Computed values

crystal & symmetry & system & method & remark & result \\
\hline
clean Si(001)-2x1 & - & reaction GeH4(g) → GeH3* + H* (dissociative adsorption) at facing atoms of two dimer rows (bare Si and bare Si), 2.36 nm² cell & r2SCAN+rVV10 & a state with two lone dangling bonds may have a lower, spin-polarized form & r(Ge-Si), bond formed, in the product geometry 2.38 Å; r(H-Si), bond formed, in the product geometry 1.49 Å \\
gaseous HfCp(NMe2)2 & - & name: (cyclopentadienyl)bis(dimethylamido)hafnium & binary-encounter-Bethe (BEB) theory on Hartree-Fock orbitals with an ωB97M-V threshold & not checked against measurements; Hartree-Fock's electronic state may differ from DFT's & Maxwellian electron-impact ionization rate coefficient at T_e = 2 eV 2.7e-15 m³/s; Maxwellian electron-impact ionization rate coefficient at T_e = 3 eV 1.2e-14 m³/s; Maxwellian electron-impact ionization rate coefficient at T_e = 5 eV 5.5e-14 m³/s; Maxwellian electron-impact ionization rate coefficient at T_e = 10 eV 2.4e-13 m³/s \\
amorphous In-Ga mixed oxide with a molar In-to-Ga ratio of 3:1 & - & In atom (bonded to 6 O; 3.21 Å from the defect) at interstitial H (charge +1; as a hydroxyl; nearest metals In at 2.7 Å, In at 2.8 Å, In at 2.8 Å, In at 3.0 Å and In at 3.0 Å) & DFT-r2SCAN & not checked against measurements; a learned potential made the glass; includes a lasting rearrangement of the glass; without the cell's charged background, about 0.2 eV higher per unit of positive charge; with the core hole its sign may differ & initial-state In 1s core-level shift (CLS) from the mean In binding energy in the defect-free film -0.09 eV; initial-state In 1s core-level binding energy shift relative to the same atom in the defect-free structure -0.36 eV \\
H_Ni in NiSi(111) (Ni/Si-terminated, site depth 0.3 Å) & - & axes b < a < c, H sits at the side of the vacancy, whose formation is included & rev-vdW-DF2 & this method missed its lab check on pure metals & substitution energy (H taken from gaseous ½ H2, Ni returned to ferromagnetic solid Ni) 0.95 eV; energy change on moving the impurity to this site from an equivalent site 4.0 Å below the surface -1.43 eV \\
the reaction CH3CH* → CH2CH* + H* on Rh(211) & - & - & optB88-vdW//rev-vdW-DF2 & not checked against measurements & reaction energy for separately adsorbed reactants and products -0.17 eV \\
reaction Ni(dmap)2* + O* → Ni(CH3N(CH3)CH2C(CH3)O)(dmap)* + OH* on Ni(111) & - & dmap: 1-dimethylamino-2-propoxide & rev-vdW-DF2 & this method puts whole depositions too far uphill & reaction energy for separately adsorbed reactants and products 0.02 eV \\
ligand-exchange pathway from Rh(CH2CHCH2)(CO)2 + Si2H6 to RhH(CO)2 + CH2CHCH2SiH2SiH3 in the gas phase & - & - & PW6B95-D3(BJ)//ωB97X-D3(BJ) & not checked against measurements & enthalpy of reaction at 298 K 115.4 kJ mol⁻¹ \\
cluster of 2 W atoms on a WS2 monolayer & - & - & r2SCAN+rVV10 & this method missed its lab check; reactions weren't searched for, so a lower one may exist & relative energy of the surface-bond-cleaving geometry versus the lowest-lying intact geometry -4.24 eV \\
N on O's site in amorphous In-Zn oxide (In:Zn = 1:5) & - & mean over sites, Fermi level at the conduction band minimum, against ½N2 and ½O2 & HISS & a learned potential made the glass; not checked against measurements, and a related check on crystals missed & defect formation energy, q = +1 5.84 eV; defect formation energy, q = -1 3.90 eV \\
a-InGaZnO4 (6.9 OH/nm²) & - & surface Ga atom (bonded to 3 O, and to O of the adsorbate; 1.2 Å below the adsorbate-free surface's top heavy atom) beside reacted MeOH (split into CH3O (on Ga) and H (on O)), coverage 0.86 per nm² & HSE06 ΔSCF on r2SCAN+rVV10 geometries & its lab check passed, but had no case like this; one small patch, and a learned potential made the glass; the surface is metastable, as it has a lower form; other products may be lower & Ga 2p3/2 chemical shift referenced to the substrate's own Ga 2p3/2 line 0.37 eV \\
an isolated pair of neutral S and Pb atoms & - & lowest electronic state found, relative to the separate atoms & scalar-relativistic Hartree-Fock & not checked against measurements; lacks spin-orbit coupling, which matters here & pair potential V(r) at r = 1 Å 158.4 eV; pair potential V(r) at r = 1.1 Å 104.3 eV; pair potential V(r) at r = 1.2 Å 69.57 eV; pair potential V(r) at r = 1.3 Å 46.38 eV; pair potential V(r) at r = 1.4 Å 30.42 eV; pair potential V(r) at r = 1.5 Å 19.31 eV \\
isolated neutral Na–P diatomic system & - & lowest electronic state found, head-on collision, by centre-of-mass energy & scalar-relativistic Hartree-Fock & not checked against measurements & classical turning point at 1000 eV 0.3635 Å; classical turning point at 3000 eV 0.2234 Å \\
2H-MoS2 & P63/mmc & Si on Mo's site, in the growth that favours it most, with chemical potentials relative to the elements of -0.26 eV for Si and -0.98 eV for Mo & r2SCAN+rVV10 with HSE06 band edges & not checked against measurements & charge-state 0 formation energy (E_F at the VB maximum) 3.51 eV; charge-state -1 formation energy (E_F at the VB maximum) 3.97 eV; charge-state -2 formation energy (E_F at the VB maximum) 4.79 eV; midgap formation energy 3.23 eV \\
gaseous GeCl3(O2CH) & - & - & PBE0-D3(BJ) & - & d(Ge-Cl), centre to ligand 2.109 Å; smallest Ge-O interatomic distance, central atom to ligand 1.795 Å; longest germanium-oxygen distance from centre to ligand 2.874 Å; intrinsic atomic orbital charge on the central Ge 1.19 e; q(Ge) of the central atom from Bader analysis 2.12 e \\
polar orthorhombic (Pca21) ZrO2 & - & (101) film at 0% biaxial strain & r2SCAN+rVV10 & - & effective coordination number of zirconium 6.8; average bond distance of Zr to its bonded neighbors 2.147 Å; effective coordination number of oxygen 3.4; average bond distance of O to its bonded neighbors 2.145 Å \\
gaseous SbCl2(NHMe) & - & name: dichloro(methylamido)antimony & B2GP-PLYP-D3(BJ)//ωB97X-D3(BJ) & not checked against measurements & ionisation energy (vertical) 9.45 eV; adiabatic electron affinity E_ea 1.52 eV; vertical electron detachment energy of the anion 2.72 eV \\
gaseous GeF(NH2)3⁻ & - & doublet, anion of: triaminofluorogermane & ωB97X-D3(BJ) & the ion is at best metastable & Hirshfeld spin population per amido ligand (lowest value) 0.04; max. Hirshfeld spin on one NH2 ligand 0.21 \\
Ti2CN & I41/amd & one H atom captured by the C monovacancy, H next to 6 Ti, one N atom moved from its own site to a site of C & RPBE on rescaled r2SCAN geometries & not checked against measurements; the lone vacancy reconstructs, with one N atom moved from its own site to a site of C & interstitial H–vacancy binding energy without zero-point correction (positive = attractive) 1.99 eV; trapping energy of interstitial hydrogen at the vacancy (positive if trapping is favourable, including r2SCAN zero-point energy) 2.15 eV \\
gas-phase reaction Ga(OEt)3 + NH3 → Ga(NH2)(OEt)2 + EtOH & - & - & CCSD(T)//PBE0-D3(BJ) & not checked against measurements; the saddle lies below the separated products; the reactants first form a complex; the barrier from the reactants' complex may be much higher & enthalpy of activation at 298 K (one step, relative to separated reactants) -22.7 kJ mol⁻¹ \\
Cl⁻ production by DEA to gas-phase Si3Cl8 with SiCl3SiCl2SiCl2 as the neutral fragment & - & parent molecule: octachlorotrisilane & PBE0-D3(BJ)//ωB97X-D3(BJ) & not checked against measurements & thermodynamic threshold (T = 0 K) 0.92 eV \\
gaseous aluminium triiodide (AlI3) & - & Al atom (bonded to 3 I), isolated molecule & r2SCAN on r2SCAN+rVV10 geometries & - & ground-state partial charge on Al from Bader analysis 2.09 e; Bader charge on Al in the core-hole state, including the charge of the hole 1.41 e \\
the gas-phase dissociative electron attachment e⁻ + ZrCpBr2 → ZrBr2 + Cp⁻ & - & - & r2SCAN-D4//ωB97X-D3(BJ) & not checked against measurements & thermodynamic threshold (T = 0 K) 2.90 eV \\
gaseous As(SiMe3)Cl2⁻ & - & doublet, anion of: dichloro(trimethylsilyl)arsine & ωB97X-D3(BJ) & - & interatomic distance d(As-Si) 2.362 Å; distance from the As centre to the nearest ligand Cl atom 2.446 Å; maximum As–Cl distance (central atom to ligand) 2.503 Å; bond angle ∠(Cl–As–Cl) 164 deg; minimum Cl-As-Si angle 84 deg; widest angle at arsenic between As–Cl and As–Si bonds 91 deg \\
ZrO2:(Y,Ta) in the polar Pca2₁ phase, on 6.25% and 6.25% of cation sites respectively & - & stress-free, one quasi-random Zr28Y2Ta2O64 cell, lowest unconstrained path found for polarization reversal in 32 formula units & r2SCAN+rVV10 & - & volume per cation site at the transition state 34.10 Å3; computed bandgap (at the transition state) 4.31 eV \\